DFT results

Crystal, Symmetry, Case, Theory, Remark, Result
CdZn3Se4, "Pmm2, No. 25", "neutral Zn vacancy (V(Zn)) (site 1 of 2), cell size N_atoms = 32", r2SCAN+rVV10, "doubtful: the moment doesn't fit the electron count, so bands are partly filled on this k-mesh", net μ_spin per cell 0.889 μB; largest local magnetic moment (spin contribution) 0.161 μB
t-HfO2, -, "Fe dopant on a Hf site (Fe(Hf)), dopant: Fe, 6.25%", r²SCAN, -, net μ_spin per cell 4 μB; largest local magnetic moment (spin contribution) 3.226 μB
CsKPdH4, "I-4m2, No. 119", "Sr dopant on a Cs site (Sr(Cs)), 1-in-4 replacement", r²SCAN, doubtful, net μ_spin per cell 0.157 μB; largest local magnetic moment (spin contribution) 0.009 μB
lithium niobate-type MgTiO3, -, "Mo dopant on a Ti site (Mo(Ti)), 1-in-8 replacement", PBEsol+SOC, -, net μ_spin per cell 1.993 μB; largest local magnetic moment (spin contribution) 1.420 μB; maximum on-site orbital magnetic moment (absolute value) 0.128 μB
TiVO3, "R-3, No. 148", "F dopant on an O site (F(O)), 1-in-24 replacement", r²SCAN, -, net μ_spin per cell 1 μB; largest local magnetic moment (spin contribution) 2.021 μB
CaMnOS, Cmc21, "neutral Mn interstitial, 32-atom cell", r²SCAN, not the ground state, net μ_spin per cell 43 μB; largest local magnetic moment (spin contribution) 4.079 μB
Pt4S3Se5, -, "Bi dopant on a Pt site (Bi(Pt)) (site 4 of 4) in a sheet, dopant: Bi, 8.33%", vdW-DF2, -, net μ_spin per cell 1 μB; largest local magnetic moment (spin contribution) 0.110 μB
CsNaHgS2, "Cmme, No. 67", "Li dopant on a Hg site (Li(Hg)), 1-in-6 replacement", r²SCAN, -, net μ_spin per cell 1 μB; largest local magnetic moment (spin contribution) 0.242 μB
Ga6N2P3As, P3m1, "neutral Ga vacancy (next to 3 N and 1 P), 48-atom cell", r2SCAN+D4, "doubtful: the moment doesn't fit the electron count, so bands are partly filled on this k-mesh", net μ_spin per cell 1.447 μB; largest local magnetic moment (spin contribution) 0.541 μB
In5Ga2PSb6, R3m, "Sn substituting for In (site 4 of 5), 20% Sn", PBEsol, doubtful, net μ_spin per cell 0.097 μB; largest local magnetic moment (spin contribution) 0.036 μB
CaI2, "R-3m, No. 166", "neutral Ca vacancy (V(Ca)), cell size N_atoms = 36", r2SCAN+rVV10, -, net μ_spin per cell 1.999 μB; largest local magnetic moment (spin contribution) 0.257 μB
MgZnSnO4, "Cm, No. 8", "neutral Sn vacancy (V(Sn)) (4-fold site), cell size N_atoms = 28", TPSS, -, net μ_spin per cell 4 μB; largest local magnetic moment (spin contribution) 0.544 μB